Calculated properties

formula & space group & system & method & remark & result \\
\hline
ruthenium monoaluminide & #221 & Mg at the Al position & PBEsol on r2SCAN geometries & not checked against measurements & E$_{sol}$(Mg), μ_Mg = E$_{bulk}$(Mg), μ_Al = E$_{bulk}$(Al) 1.89 eV \\
an extra Na atom in amorphous Ta36Si14N50 & - & relaxed from the largest voids, mean over sites & PBEsol on r2SCAN geometries & not checked against measurements; a learned potential made the glass; the glass settled further at some sites & E$_{sol}$ (ref. bulk Na) -0.25 eV \\
NiAl & Pm-3m & Cl trapped at a vacancy of Al, Cl next to 8 Ni and 5 Al, including the vacancy's formation, Cl taken from Cl2 gas, removed Al referred to the pure element & RPBE on rescaled r2SCAN geometries & not checked against measurements & solution energy without ZPE correction 3.93 eV; ZPE-corrected solution energy (ZPE from r2SCAN) 3.94 eV \\
organosilicate glass (SiCOH) with one methyl group to three Si (modelled as Si30C10O55H30) & - & one HF molecule, at one cell's lowest site, centred 2.62 Å from the nearest atom of the undisturbed glass, closest contact H to O 1.67 Å & r2SCAN on r2SCAN+rVV10 geometries & not checked against measurements; the glass is a bond-switching model & E(host + dissolved gas) − E(host) − E(free gas) -0.44 eV \\
amorphous Si$_2$N$_2$O with one added Sb atom & - & charge +2, Fermi level at the gap centre, ⟨lowest-energy site⟩ averaged over the simulation cells & r²SCAN & not checked against measurements; a learned potential made the glass; the guest binds to a flaw of the glass in some cells & E$_{sol}$ (ref. bulk Sb) 4.15 eV; incorporation energy relative to an isolated Sb atom 1.61 eV \\
ruthenium monosilicide & #221 & Cl at a vacancy trap on the Si sublattice, 8 Ru and 6 Si around Cl, counting Si vacancy formation relative to pure Si, Cl supplied by HCl with loss of H$_2$ & PBEsol on rescaled r2SCAN geometries & not checked against measurements & solution energy without ZPE correction 4.83 eV; ZPE-corrected solution energy (ZPE from r2SCAN) 4.82 eV \\
cobalt disilicide & #225 & Ge at the Co position, rich limits from the elemental reference phases or the onset of spontaneous vacancy formation, neglecting secondary compound phases & r²SCAN & not checked against measurements & dissolution energy of Ge from bulk Ge (Co-rich) 2.26 eV; dissolution energy of Ge from bulk Ge (Si-rich) 1.03 eV \\
organosilica glass (SiCOH) with equimolar CH3 and Si (model composition Si$_{22}$C$_{22}$O$_{33}$H$_{66}$) & - & one H2O molecule, guest in the most stable position of one cell, its centre 2.51 Å from the nearest atom of the empty glass, nearest guest–host pair H–O at 2.07 Å & PBE0-D3(BJ) on r2SCAN+rVV10 geometries & not checked against measurements; the glass is a bond-switching model & E(host + dissolved gas) − E(host) − E(free gas) -0.51 eV \\
RhAl & Pm-3m & interstitial H, most stable site, H next to 2 Rh, H taken from H2 gas & RPBE on rescaled r2SCAN geometries & not checked against measurements & solution energy without ZPE correction 1.41 eV; ZPE-corrected solution energy (ZPE from r2SCAN) 1.45 eV \\
pentatitanium trisilicide & #193 & Sn at the Ti position, energetically preferred site among the inequivalent ones & optB86b-vdW on r2SCAN geometries & not checked against measurements & E$_{sol}$(Sn), μ_Sn = E$_{bulk}$(Sn), μ_Ti = E$_{bulk}$(Ti) 2.05 eV \\
platinum & #225 & B interstitial, most favorable site, B 6-fold coordinated to Pt, μ_B referenced to B$_2$H$_6$ consumed and H$_2$ formed & r²SCAN & this method missed its lab check on heats of solution; run without spin, though r2SCAN would give the crystal moments & solution energy without ZPE correction -0.21 eV; zero-point-corrected energy of solution ΔE$_{sol}$ -0.55 eV \\
one extra Mg atom in carbon-doped silicon oxide (SiCOH) with a 1:3 methyl-to-Si ratio & - & in the 0 charge state, mean over the most stable site of each cell & r2SCAN+rVV10 on r2SCAN geometries & not checked against measurements; the glass is a bond-switching model & E$_{sol}$ (ref. bulk Mg) 0.60 eV; incorporation energy relative to an isolated Mg atom -1.21 eV \\